Computed values

1. Tl2GeSe2S (C2/m): r²SCAN+rVV10 magnitude of the S quadrupole coupling constant 23.9 MHz, highest S NQR frequency 12.6 MHz
2. tetragonal CuPt2Mg (I4/mmm, No. 139): DFT (r2SCAN) magnitude of the Cu quadrupole coupling constant 10.3 MHz, highest Cu NQR frequency 5.13 MHz
3. Y3Rh9Si2Sb3 (P-62m): DFT (r2SCAN) magnitude of the Sb quadrupole coupling constant 31.8 MHz, highest Sb NQR frequency 9.39 MHz
4. triclinic CrNi2Se4 (P-1, No. 2): DFT (r2SCAN) magnitude of the Cr quadrupole coupling constant 3.49 MHz, highest Cr NQR frequency 1.81 MHz
5. orthorhombic Ru2SrSi2 (Fddd, No. 70): DFT (r2SCAN) magnitude of the Ru quadrupole coupling constant 94.2 MHz, highest Ru NQR frequency 28.2 MHz, electric field gradient (EFG) Vzz at silicon nuclei 5.78 ×10²¹ V/m², (Vxx − Vyy)/Vzz at the Si site 0.79
6. cubic NpNaCs2F6 (Fm-3m, No. 225): r²SCAN+U magnitude of the Na quadrupole coupling constant 0.115 MHz, highest Na NQR frequency 0.057 MHz, electric field gradient (EFG) Vzz at fluorine nuclei 0.93 ×10²¹ V/m², (Vxx − Vyy)/Vzz at the F site 0.23
7. hexagonal GaPt2Sb (P-6m2, No. 187): DFT (r2SCAN) magnitude of the Sb quadrupole coupling constant 40.9 MHz, highest Sb NQR frequency 12.3 MHz
8. monoclinic WAlKO5 (C2/c, No. 15): DFT (r2SCAN) magnitude of the Al quadrupole coupling constant 3.03 MHz, highest Al NQR frequency 0.806 MHz, electric field gradient (EFG) Vzz at tungsten nuclei 17.2 ×10²¹ V/m², (Vxx − Vyy)/Vzz at the W site 0.76
9. monoclinic Sc4GeAs2S (P2/m, No. 10): DFT (r2SCAN) magnitude of the S quadrupole coupling constant 1.57 MHz, highest S NQR frequency 0.829 MHz
10. tetragonal MgY2LaO (P4/mmm, No. 123): DFT (r2SCAN) magnitude of the O quadrupole coupling constant 0.735 MHz, highest O NQR frequency 0.220 MHz
11. C16H15NOS (P1): r²SCAN+rVV10 magnitude of the N quadrupole coupling constant 5.59 MHz, highest N NQR frequency 4.21 MHz, electric field gradient (EFG) Vzz at sulfur nuclei 16.5 ×10²¹ V/m², (Vxx − Vyy)/Vzz at the S site 0.62, magnitude of the S quadrupole coupling constant 27.8 MHz, highest S NQR frequency 14.8 MHz
12. triclinic CH5N5O6PbS (P-1, No. 2): r²SCAN+rVV10 magnitude of the S quadrupole coupling constant 34.7 MHz, highest S NQR frequency 17.9 MHz
13. orthorhombic ZnSr2F6 (Cmce, No. 64): DFT (r2SCAN) magnitude of the Zn quadrupole coupling constant 19.1 MHz, highest Zn NQR frequency 5.45 MHz
14. KNF6 (R-3m): DFT (r2SCAN) magnitude of the N quadrupole coupling constant 0.017 MHz, highest N NQR frequency 0.013 MHz, electric field gradient (EFG) Vzz at fluorine nuclei 38.0 ×10²¹ V/m², (Vxx − Vyy)/Vzz at the F site 0.03
15. hexagonal Zn3AuRh2Y3 (P-62m, No. 189): DFT (r2SCAN) magnitude of the Zn quadrupole coupling constant 2.84 MHz, highest Zn NQR frequency 0.815 MHz
16. orthorhombic InAu3Ba (Cmcm, No. 63): DFT (r2SCAN) magnitude of the In quadrupole coupling constant 168 MHz, highest In NQR frequency 27.5 MHz
17. monoclinic Bi2LiNa3O6 (C2/m, No. 12): DFT (r2SCAN) magnitude of the Bi quadrupole coupling constant 67.5 MHz, highest Bi NQR frequency 11.2 MHz
18. monoclinic Tc2SrBa2N6 (C2/m, No. 12): DFT (r2SCAN) magnitude of the Sr quadrupole coupling constant 50.4 MHz, highest Sr NQR frequency 8.39 MHz, electric field gradient (EFG) Vzz at technetium nuclei 17.5 ×10²¹ V/m², (Vxx − Vyy)/Vzz at the Tc site 0.40, magnitude of the Tc quadrupole coupling constant 54.5 MHz, highest Tc NQR frequency 8.97 MHz
19. tetragonal ReNiSr2O6 (I4/m, No. 87): r²SCAN+U magnitude of the Ni quadrupole coupling constant 1.17 MHz, highest Ni NQR frequency 0.587 MHz, electric field gradient (EFG) Vzz at rhenium nuclei -5.66 ×10²¹ V/m², (Vxx − Vyy)/Vzz at the Re site 0.00, magnitude of the Re quadrupole coupling constant 266 MHz, highest Re NQR frequency 79.7 MHz
20. SrCuMnSe3 (P21/m): DFT (r2SCAN) magnitude of the Cu quadrupole coupling constant 9.29 MHz, highest Cu NQR frequency 5.06 MHz, electric field gradient (EFG) Vzz at manganese nuclei 0.68 ×10²¹ V/m², (Vxx − Vyy)/Vzz at the Mn site 0.81, magnitude of the Mn quadrupole coupling constant 5.44 MHz, highest Mn NQR frequency 1.48 MHz
21. monoclinic MoTaCa2O6 (P2_1/c, No. 14): r²SCAN+U magnitude of the Mo quadrupole coupling constant 0.634 MHz, highest Mo NQR frequency 0.176 MHz, electric field gradient (EFG) Vzz at tantalum nuclei -4.66 ×10²¹ V/m², (Vxx − Vyy)/Vzz at the Ta site 0.87, magnitude of the Ta quadrupole coupling constant 358 MHz, highest Ta NQR frequency 70.3 MHz
22. LaScZn10 (Pmmm): DFT (r2SCAN) magnitude of the Sc quadrupole coupling constant 7.85 MHz, highest Sc NQR frequency 1.65 MHz
23. Ba8SbAs3Br4 (R-3m): r²SCAN+rVV10 magnitude of the As quadrupole coupling constant 24.6 MHz, highest As NQR frequency 12.5 MHz
24. Mg2Ag9Zn (P4/mmm): DFT (r2SCAN) magnitude of the Zn quadrupole coupling constant 0.999 MHz, highest Zn NQR frequency 0.300 MHz